Simulation summary

PBE0-D3(BJ)//ωB97X-D3(BJ) predicts that the gas-phase dissociative electron attachment e⁻ + TiMeCl3 → TiCl3 + CH3⁻ (remark: not checked against measurements) has a thermochemical threshold energy at 0 K of 2.24 eV.
PBEsol ΔSCF on r2SCAN+rVV10 geometries gives a Mo atom (in Cl3MoO; bonded to O and 3 Cl, and to 2 Ru of the surface) of the adsorbed product of the step MoOCl4 → MoOCl3* + Cl* on clean Ru(0001) (0.99 nm⁻² coverage) (remark: not checked against measurements; the product may have lower forms; less sure for a transition metal in a compound) a core-level Mo 3d5/2 binding-energy shift (relative to Mo bonded to O and 4 Cl in gaseous MoOCl4, after adding the adsorbate-free surface's work function) of -5.69 eV.
rev-vdW-DF2//r2SCAN+rVV10 predicts that the reaction HBpin → B(pin)* + H* (HBpin = pinacolborane) on clean Cu(111) (cell footprint 0.88 nm²) (remark: not checked against measurements) has a reaction energy (from the separated reactants to the adsorbed products) of -0.39 eV.
rev-vdW-DF2 predicts that adsorbed OH on θ-phase TaN(0001) with every next-layer N site taken by NH (molecularly adsorbed at 1.12 per nm²) (remark: an idealized termination; at best metastable, as a reacted form is lower in r2SCAN+rVV10; a bond of the surface opens) has a shortest bond from adsorbate O to surface Ta of 1.97 Å.
LAK gives H on O's site in a stack of orthorhombic Hf0.5Zr0.5O2 between TiN(111) electrodes with 5.6 more O per nm² (1.9 Å from the electrode's outer plane at interface 1, at a site bonded to 2 Hf + 3 Ti, 6.3×10¹³ per cm²) (remark: one site in one model) a number of Bader electrons that the electrode gains from the defect of 0.19 and a Bader charge of the H atom of -0.73 e.
RPBE on r2SCAN+rVV10 geometries gives a short-circuited IrAl(110)/Hf₀.₅Zr₀.₅O₂(001)/IrAl(110) capacitor with a ferroelectric Pca2_1 film (8 cation planes thick, ordered alloy, CsCl-type IrAl strained to fit the film, abrupt single-domain model, polarization counted from cubic fluorite, polarized from bottom to top, with one O vacancy in the outermost layer at the top interface, one per 79 Å², neutral cell) (remark: not checked against measurements) a vacancy formation energy (relative to O2 at 0 K, uncorrected) of 3.15 eV.
transition-state theory on HSE06-D3(BJ)//r2SCAN+rVV10 with a ωB97M-V cluster correction predicts that the etch step (*O)2Si(OH)2 + HCOOH(g) → (*O)Si(OCHO)(OH)2 + *OH (HCOOH breaking the Si-O back bond; once the site has reacted with 1 H2O) on amorphous SiO2 with 4.1 OH per nm² (at the Si that starts bonded to O at 1.61, O at 1.63, O at 1.63 and O at 1.63 Å, whose 1.63 Å bond breaks, 1.45 nm² cell) (remark: r2SCAN+rVV10 missed its lab check on barriers; one patch of a glass that a learned potential made; one site of one small amorphous model; the surface is metastable, as it has a lower form) has a log10 of the rate of crossing the barrier in s⁻¹ (from the gas at 1 Torr, per free site, 250 °C) of -5.7, a log10 of the rate of crossing the barrier in s⁻¹ (from the gas at 1 Torr, per free site, 600 °C) of -3.0, a log10 of the rate constant of crossing the barrier in s⁻¹ (from the adsorbed state, 25 °C) of -11.8, a log10 of the rate constant of crossing the barrier in s⁻¹ (from the adsorbed state, 250 °C) of -1.5 and a log10 of the rate constant of crossing the barrier in s⁻¹ (from the adsorbed state, 600 °C) of 4.0.
DFT (r2SCAN) predicts that the B-B pair (B_C–B_C) in 4H-SiC (P6₃mc, #186) (ground-state structure at each charge state q) (remark: not checked against measurements) has a lowest principal value of the elastic dipole (positive if it expands the crystal) (charge 0) of -4.6 eV, a middle principal value of the elastic dipole (positive if it expands the crystal) (charge 0) of 20.9 eV and a highest principal value of the elastic dipole (positive if it expands the crystal) (charge 0) of 21.7 eV.